| formula | symmetry | functional | result |
|---|---|---|---|
| HfZr5Zn6 | Cmmm | r2SCAN | nearest neighbours (Hf–Zn) 2.84 Å; nearest neighbours (Zr–Zn) 2.86 Å |
| Ti3Ga5 | Pmmm | r2SCAN | nearest neighbours (Ti–Ga) 2.67 Å; nearest neighbours (Ga–Ga) 2.70 Å |